First-principles data

| Compound | System | Functional | Remark | Result |
|---|---|---|---|---|
| single-atom Cs on a suspended graphene monolayer with a 21.8° misorientation tilt grain boundary built from pentagons and heptagons | - | RPBE on r²SCAN+rVV10 geometries | the same calculation in r2SCAN+rVV10 missed its lab check | binding energy (at its deepest site, against the free atom, positive if bound) 1.59 eV; energy relative to the free atom (at the transition state for passing through) 13.56 eV; energy relative to an adatom on the pristine sheet (at its deepest site) -0.50 eV; energy relative to an adatom on the pristine sheet (at the transition state for passing through) 14.65 eV |
| Zr substituting for Ni at the Σ9 (221)[1-10] symmetric tilt grain boundary in CsCl-type NiAl | Zr at one atom per 0.25 nm² of GB, loading along the GB normal at 0 K, no Poisson relaxation, 56-site bicrystal cell, narrowest dimension 4.0 Å, GB separation 14 Å, strain from clean bicrystal length L0, σ > 0 in tension | RPBE | a lower structure of the boundary may exist | normal stress (at 0% strain) -7.7 GPa; normal stress (at 3% strain) -0.6 GPa; normal stress (at 6% strain) 5.0 GPa; normal stress (at 9% strain) 9.0 GPa |
| α-gallium nitride | W_i center, charge +3, spin 1/2, about Cs symmetry, nucleus: Ga with 4 N at 1.91 to 2.02 Å, 2.91 Å from the atom with the most spin | DD-PBE0 on HSE06 geometries | the isotropic part lacks core polarization | isotropic ⁶⁹Ga hyperfine coupling a 17.0 MHz; axial ⁶⁹Ga hyperfine coupling b (A∥ = a + 2b) 0.73 MHz |
| hydroxylated (101) face of α-cristobalite SiO2 with 4.9 OH nm⁻² present as single silanols | band of the Si-H stretch of SiH3 bonded to O (the higher in wavenumber of 2 such; 2 modes per cell) at the reacting site before the step O-SiH3* + H2O → O-SiH2(OH)* + H2 (earlier: SiH3(NiPr2) binds at O-H and loses NiPr2 as HNiPr2), A_cell = 1.6 nm² | PBEsol | not checked against measurements | infrared intensity (per cell, field normal to the surface) 37 km/mol |
| (La, H) co-doped rutile TiO2 (1 Ti-site La and 1 interstitial H in 8 f.u.) | lowest-energy config. found, stress = 0, SG P1, ideal rutile axes, a ≤ b | r²SCAN+rVV10 | this method missed its lab check; the rutile cell is partly reconstructed; undoped rutile TiO2 comes out much too soft | soft-mode frequency along a 232 cm-1; soft-mode frequency along b 232 cm-1; soft-mode frequency along c 118 cm-1; soft-mode share of the ionic permittivity along a 0.35; soft-mode share of the ionic permittivity along b 0.44; soft-mode share of the ionic permittivity along c 0.20 |
| zinc-blende SiC (3C, F-43m) with 3.12% In substitution on the C sublattice (1.5×10²¹ dopants/cm³) | neutral dopants arranged periodically, fixed undoped r2SCAN cell, without spin-orbit interaction | HSE06 on r²SCAN geometries | not checked against measurements | share of the conduction band edge on In 4.7 %; spin splitting of the conduction band edge (minority minus majority) 0.014 eV |
| CHOH on Mo(321) | - | r²SCAN+rVV10//rev-vdW-DF2 | the same calculation in rev-vdW-DF2 missed its lab check | formation energy (against CH4(g), H2O(g) and H2(g)) 1.03 eV |
| the aqueous cleavage of the Si-O bond of Si(OH)3-OSiH3 (a cluster model of SiO2) by HF2⁻ | 2 further explicit waters, etchant at 1 mol/L, associative path | ωB97M-V/SMD//B3LYP-D4 | this method missed its lab check | electronic energy of the reactant complex relative to the separated reactants -54.9 kJ/mol; electronic energy of the first transition state relative to the separated reactants (Si-F forms) -24.1 kJ/mol; electronic energy of the first intermediate relative to the separated reactants (adduct) -39.4 kJ/mol; electronic energy of the second transition state relative to the separated reactants (H transfer) -32.6 kJ/mol; electronic energy of the second intermediate relative to the separated reactants (adduct) -34.7 kJ/mol; electronic energy of the third transition state relative to the separated reactants (Si-O breaks) -30.0 kJ/mol |
| clean Ru(0001) | reaction [C4H9S]* + TiCl4 → Cl* + [C4H9S]TiCl3 at a full inhibitor layer of butanethiol (bound by BuSH → C4H9S* + ½ H2; 5.7 per nm²), less one molecule per cell,, slab cell with a surface area of 1.57 nm² | optB88-vdW//r²SCAN+rVV10 | not checked against measurements; from a constrained structure, not a true saddle; the products lie above the transition state; the top may be a constrained point on the way into the layer | transition-state energy (relative to the separated reactants) -0.36 eV |
| wurtzite zinc oxide | N_O-H_i, charge +1, spin 1/2, about Cs symmetry, nucleus: Zn with 3 O at 1.90 to 1.93 Å and 1 H at 2.09 Å, 2.76 Å from the atom with the most spin | DD-PBE0 on HSE06 geometries | - | quadrupole coupling eQVzz/h of ⁶⁷Zn 54.0 MHz; net spin on the atom (in its Voronoi cell) 0.005 electrons |
| gaseous IrI⁻ | quartet, anion of: iridium monoiodide | ωB97X-D3(BJ) | a ground state's spin is unsure | Hirshfeld charge on the Ir atom -0.52 e; Hirshfeld charge on the I atom -0.48 e; Hirshfeld spin population on the Ir atom 2.77; Hirshfeld spin population on the I atom 0.23 |
| amorphous SiBCN (hydrogen content 8 at.%, cell composition Si28B24N54C8H10) | one triplet O2 molecule, lowest-energy solute site in one amorphous cell, centred 2.52 Å from the nearest atom of the solute-free host, minimum solute–host separation r(O–H) = 2.30 Å | PBE0-D3(BJ) on r²SCAN+rVV10 geometries | not checked against measurements; the glass is a bond-switching model; the search can miss sites where the gas takes an electron or reacts | solution energy (from the free gas, negative if bound) -0.14 eV |